Simulation summary

Al7P4As3 (R3); PET-MAD-S 1.6 (machine-learned potential); volume 21.5 Å³ per atom
PdCa3Ba (I4mm), (1 0 0) face, 5.7 Å thick film; r²SCAN; ionization energy 2.40 eV
TlK2RbCl4 (P2/m), Br dopant on a Cl site (next to 3 K, 1 Rb and 2 Tl), 1 in every 16 substituted; LDA (remark: doubtful: it includes the strain energy of another functional's geometry); substitution energy 0.21 eV
AlScY2N4 (C2/m), Zr dopant on an Y site, 1 in every 8 substituted; r²SCAN; substitution energy -0.48 eV
Pt4SeS3 (Pm-3m); SevenNet-l3i5 (machine-learned potential); volume 17.1 Å³ per atom
anatase-type ZrO2 (I41/amd), (110) surface, 7.1 Å film; r²SCAN; surface energy 1.79 J/m²; vs experiment: ZrO2 (phase not stated): mean surface energy = 0.6 J/m²
CaScAuSe3 (P21/m), In substituting for Ca, 1 in 4; r²SCAN; lattice constant a 8.107 Å; lattice constant b 3.932 Å; lattice constant c 9.081 Å; mean distance from the doped site to its 7 nearest neighbours 3.082 Å; change in volume per atom 3.287 %
AlNi2Nb (P4/mmm), (1 1 0) face, 5.9 Å thick film; PBEsol; theoretical band gap 0.00 eV; vs experiment: bulk AlNi2Nb (Heusler, Fm-3m): band gap = 0 eV (a metal, no gap)
SrPb3Ti4O12 (Amm2), Al substituting for Pb (site 1 of 3), 1 in 6; AM05 (remark: doubtful: the moment doesn't fit the electron count, so bands are partly filled on this k-mesh); net spin moment of the cell 0.777 μB; largest spin moment on one atom 0.186 μB
Sc6Ru3Ir2 (Immm); r²SCAN; density of states within about 0.4 eV of the Fermi level 0.546 states/eV per atom; shear modulus (Hill average) 48.63 GPa; Young's modulus (Hill average) 130.1 GPa; energy of mixing from Sc6Ir5 and Sc6Ru5 in the Immm structure 6.118 meV/atom; Poisson's ratio (Hill average) 0.338; longitudinal speed of sound in a polycrystal 4.934 km/s
HgCu2SiS4 (Pmn2_1), Pd dopant on a Hg site, 1 in every 4 substituted; r²SCAN; lattice constant a 7.590 Å; lattice constant b 6.357 Å; lattice constant c 6.264 Å; mean distance from the doped site to its 4 nearest neighbours 2.453 Å; change in volume per atom -1.712 %
ScYSb2 (R-3m), Sn dopant on a Sb site, 1 in every 14 substituted; SCAN+rVV10; density of states within about 0.4 eV of the Fermi level 0.211 states/eV per atom
AlGa4P4Sb (Cm), (0 1 0) face, 5.9 Å thick film; r²SCAN; electron affinity 4.94 eV
InZr4MgC2 (P-6m2), neutral antisite Mg on the Zr sublattice (site 2 of 2), 32-atom supercell; MVS; density of states within about 0.4 eV of the Fermi level 0.458 states/eV per atom
In3MgCa4 (R-3m); PBEsol; elastic constant C33 88.46 GPa; elastic constant C44 19.19 GPa; highest zone-centre vibration of the computed cell 205.4 cm⁻¹; Poisson's ratio (Hill average) 0.241; longitudinal speed of sound in a polycrystal 4.069 km/s; transverse speed of sound in a polycrystal 2.378 km/s
Nb2Ta2SrO6 (P4/mmm); r2SCAN-L; density of states within about 0.4 eV of the Fermi level 0.236 states/eV per atom